Computed values

With DFT-r2SCAN, we obtain for Y2PdAu (Fm-3m) a formation energy of -0.89 eV/atom.